Simulation summary

At the HSE06 level, Co on Mg's site in MgZnSe2 [P-4m2] (an ordered alloy) (remark: a charge may not be stable; this method missed its lab check) shows a highest stable charge state of 0.00 e and a lowest value of q among the stable charge states of -1 e. According to DD-RSH-CAM, an erbium atom occupying a magnesium lattice site (Er_Mg) in rutile MgF2 (remark: a lower state may be missing; a further charge may be stable; this method missed its lab check) has a highest stable charge state of 1 e and a lowest value of q among the stable charge states of -1 e. At the r²SCAN with HSE06 band edges level, In on Sn's site in Zn2SnO4 [P4122] (remark: this method missed its lab check) shows a highest stable charge state of 1 e and a lowest value of q among the stable charge states of -1 e. At the r²SCAN+rVV10 with HSE06 band edges level, interstitial Zn in rock-salt PbSe [Fm-3m] (remark: a further charge may be stable; a lower state may be missing; this method missed its lab check) shows a highest stable charge state of 2 e and a lowest value of q among the stable charge states of 0.00 e. According to DD-RSH-CAM, a silver atom occupying a germanium lattice site (Ag_Ge) in orthorhombic GeSe (remark: a further charge may be stable; this method missed its lab check) has a highest stable charge state of 0.00 e and a lowest value of q among the stable charge states of -1 e. According to DD-RSH-CAM, interstitial chromium (Cr_i) in Hf1 O4 Zr1 [P21] (alloy with ordered site occupancies) (remark: a lower state may be missing; a further charge may be stable; this method missed its lab check) has a highest stable charge state of 5 e and a lowest value of q among the stable charge states of -2 e. According to HSE06, interstitial B in MgZn3Se4 [P-43m] (an ordered alloy) (remark: a lower state may be missing; this method missed its lab check) has a highest stable charge state of 3 e and a lowest value of q among the stable charge states of -1 e. According to HSE06, a beryllium atom occupying a lanthanum lattice site (Be_La) in hexagonal La2O3 [P-3m1] (remark: not checked against measurements) has a highest stable charge state of 3 e and a lowest value of q among the stable charge states of -1 e. According to r²SCAN with HSE06 band edges, a barium atom occupying a boron lattice site (Ba_B) in cubic BAs (remark: this method missed its lab check) has a highest stable charge state of 1 e and a lowest value of q among the stable charge states of -1 e. At the DD-RSH-CAM level, As on O's site in monoclinic HfO2 [P21/c] (on the 4e site with 3 Hf + 1 O neighbours at a mean 2.19 Å) (remark: a further charge may be stable; this method missed its lab check) shows a highest stable charge state of 7 e and a lowest value of q among the stable charge states of -3 e. According to HSE06, Pd on Si's site in HfSiO4 [I41/amd] has a highest stable charge state of 1 e and a lowest value of q among the stable charge states of -4 e. According to HSE06, interstitial carbon (C_i) in Al1 As8 Ga7 [F-43m] (alloy with ordered site occupancies) (remark: a lower state may be missing; this method missed its lab check) has a highest stable charge state of 1 e and a lowest value of q among the stable charge states of -1 e. At the r²SCAN with HSE06 band edges level, a niobium atom occupying an aluminum lattice site (Nb_Al) in Al1 Ga3 P4 [P-43m] (alloy with ordered site occupancies) (remark: a charge may not be stable) shows a highest stable charge state of 2 e and a lowest value of q among the stable charge states of -1 e. At the HSE06 level, a germanium atom occupying a cadmium lattice site (Ge_Cd) in Cd1 Mg3 Te4 [P-43m] (alloy with ordered site occupancies) shows a highest stable charge state of 2 e and a lowest value of q among the stable charge states of 0.00 e. At the HSE06 level, F_S in free-standing monolayer 2H-MoS2 under 2% biaxial tensile strain shows a most positive stable charge state of 1 e and a smallest stable q (signed) of 0.00 e. At the HSE06 level, a bismuth-on-aluminum substitution in InAl₃As₄ [P4̄3m, cubic] (ordered alloy) shows a highest stable charge state of 2 e and a lowest value of q among the stable charge states of 0.00 e.